Calculated properties

Compound; Space group; System; Theory; Result
C5H9I4Hg2NO2; P1, no. 1; -; rVV10; "shear modulus (Hill average) 4.66 GPa; Young's modulus (Hill average) 12.36 GPa; Poisson's ratio (Hill average) 0.325; longitudinal speed of sound in a polycrystal 2.026 km/s; transverse speed of sound in a polycrystal 1.031 km/s"
SiSn; P3m1; -2.25% biaxial strain in the (0001) plane, other dimensions held; GFN1-xTB (tight binding); "energy relative to the unstrained cell 12.24 meV/atom; mean in-plane stress, positive in tension -3.360 GPa"